InAlPSb in Pmm2, neutral In-on-Sb antisite, 32-atom cell, from the pure elements by DFT (LDA) (remark: doubtful: it includes the strain energy of another functional's geometry) => formation enthalpy 1.6 eV
defect chalcopyrite CdIn2Te4 in I-4, no. 82, neutral Li interstitial, supercell size: 35 atoms, reference: pure elements by DFT-PBEsol (remark: doubtful) => formation enthalpy -0.8 eV
HfO8Ti2Zr in Pm, no. 6, neutral antisite Zr on the Ti sublattice (site 1 of 2), supercell size: 24 atoms, reference: pure elements by MACE-MPA-0 (machine-learned potential) (remark: doubtful) => formation enthalpy -0.6 eV
D019 Al3Y, neutral antisite Al on the Y sublattice, supercell of 24 atoms, under yttrium-rich conditions by DFT-PBE (remark: doubtful: it includes the strain energy of another functional's geometry) => formation enthalpy 3.1 eV
Al5As6Ga in Cm, no. 8, neutral antisite Ga on the Al sublattice (site 2 of 5), supercell size: 36 atoms, reference: pure elements by DFT-r2SCAN (remark: doubtful) => formation enthalpy 0.4 eV
LuPd3 in Pm-3m, neutral Lu vacancy, 32-atom cell, Pd-rich by DFT-PBEsol => formation enthalpy 2.3 eV
Be4CdSSe4 in Imm2, no. 44, neutral Be monovacancy (next to 4 Se), supercell size: 30 atoms, reference: pure elements by MACE-MPA-0+D3(BJ) (machine-learned potential) => formation enthalpy 2.7 eV
AgCuGa2Se4 in I-4, no. 82, neutral Ag monovacancy, supercell size: 32 atoms, reference: pure elements by vdW-DF (remark: doubtful: it includes the strain energy of another functional's geometry) => formation enthalpy -0.7 eV
ScAlO3 in R32, neutral O vacancy (next to 2 Al), 40-atom cell, from the pure elements by DFT-r2SCAN => formation enthalpy 7.3 eV
In3GaTe2Se2 in P3m1, neutral Ga-on-Te antisite (next to 3 In), 32-atom cell, from the pure elements by BLYP+D3 (remark: doubtful: it includes the strain energy of another functional's geometry) => formation enthalpy 1.4 eV
ZrGeO4 in I41/a, neutral Zr vacancy, 24-atom cell, from the pure elements by DFT-PBEsol (remark: doubtful) => formation enthalpy 17.1 eV
CsCl-type MnHg in Pm-3m, neutral Hg-on-Mn antisite, 32-atom cell, Mn-rich by MACE-MPA-0 (machine-learned potential) => formation enthalpy -0.3 eV
cubic PSn, neutral Sn monovacancy, supercell of 32 atoms, under phosphorus-rich conditions by PET-MAD-S 1.6 (machine-learned potential) => formation enthalpy 1.6 eV
Mg3O4Zn in P4/mmm, no. 123, neutral H interstitial, referenced to the elemental phases, 32 atoms per supercell, biaxial ε∥ = +1.6% in (001) by MACE-MPA-0+D3(BJ) (machine-learned potential) => formation enthalpy 2.2 eV
BN in P-6m2, no. 187, neutral N monovacancy (site 2 of 2), supercell of 48 atoms, under boron-rich conditions by DFT-PBE (remark: doubtful: it includes the strain energy of another functional's geometry) => formation enthalpy 5.2 eV
Ga4S3Se in P3m1, no. 156, neutral antisite Ga on the Se sublattice, referenced to the elemental phases, 32 atoms per supercell, biaxial ε∥ = -0.8% in (0001) by DFT-PBE (remark: doubtful: it includes the strain energy of another functional's geometry) => formation enthalpy 2.9 eV
Hf3O8Zr in Amm2, no. 38, neutral O monovacancy (site 1 of 6), supercell size: 24 atoms, reference: pure elements by MACE-MPA-0 (machine-learned potential) => formation enthalpy 5.6 eV
cubic SrF2 in Fm-3m, neutral H interstitial, 24-atom cell, F-rich by SevenNet-l3i5 (machine-learned potential) => formation enthalpy 2.4 eV
eta2-AlCu, neutral antisite Cu on the Al sublattice (next to 5 Al and 6 Cu), supercell of 30 atoms, under aluminum-rich conditions by DFT-PBEsol (remark: doubtful: it includes the strain energy of another functional's geometry) => formation enthalpy 0.9 eV
AlAs4Ga3 in Amm2, no. 38, neutral antisite As on the Ga sublattice (site 1 of 2), supercell size: 32 atoms, reference: pure elements by DFT-PBE => formation enthalpy 1.9 eV
MoS3SeTa in P3m1, no. 156, neutral Mo monovacancy, supercell size: 24 atoms, reference: pure elements by PBE+D3(BJ) => formation enthalpy 5.8 eV
Rh2Y in Fd-3m, no. 227, neutral B interstitial, supercell of 24 atoms, under rhodium-rich conditions by DFT-PBEsol => formation enthalpy 1.4 eV
S3Sn2Te in P3m1, no. 156, neutral S monovacancy (site 1 of 3), supercell size: 24 atoms, reference: pure elements by DFT (LDA) (remark: doubtful: it includes the strain energy of another functional's geometry) => formation enthalpy 1.8 eV
GeSi5W3 in Fmm2, no. 42, neutral antisite Ge on the W sublattice (next to 3 Ge and 7 Si), supercell size: 27 atoms, reference: pure elements by PET-MAD-S 1.6 (machine-learned potential) => formation enthalpy 4.6 eV
MoN4W3 in Cm, no. 8, neutral N monovacancy (next to 6 W), supercell size: 24 atoms, reference: pure elements by PET-MAD-S 1.6 (machine-learned potential) => formation enthalpy 0.6 eV
As6Ga8PSb in Pmm2, no. 25, neutral antisite P on the Ga sublattice (next to 3 As and 1 P), supercell size: 32 atoms, reference: pure elements by WC (remark: doubtful: it includes the strain energy of another functional's geometry) => formation enthalpy 2.3 eV
CaMgO2 in R-3m, no. 166, neutral O monovacancy, supercell size: 28 atoms, reference: pure elements by DFT-PBEsol => formation enthalpy 6.8 eV
Ag2Cl6Re in R-3, no. 148, neutral antisite Ag on the Re sublattice, supercell size: 36 atoms, reference: pure elements by PET-OMat-S (machine-learned potential) (remark: not the ground state; doubtful: it includes the strain energy of another functional's geometry) => formation enthalpy 1.3 eV
Al2Ga5InN8 in I-4m2, no. 119, neutral antisite Al on the Ga sublattice (site 1 of 2), supercell size: 32 atoms, reference: pure elements by SevenNet-l3i5+D3(BJ) (machine-learned potential) => formation enthalpy -1.8 eV
InS in R3m, neutral In vacancy (site 1 of 2), 28-atom cell, S-rich by PBE+D3(BJ) => formation enthalpy 1.6 eV
Pt2SSe2Te in Pm, no. 6, neutral Pt monovacancy (next to 2 S, 3 Se and 1 Te), supercell size: 24 atoms, reference: pure elements by PET-OMat-S (machine-learned potential) (remark: doubtful: it includes the strain energy of another functional's geometry) => formation enthalpy 1.7 eV
Ba2O6SnTi in Amm2, no. 38, neutral native Ti interstitial, supercell size: 30 atoms, reference: pure elements by DFT-PBE (remark: doubtful) => formation enthalpy 3.8 eV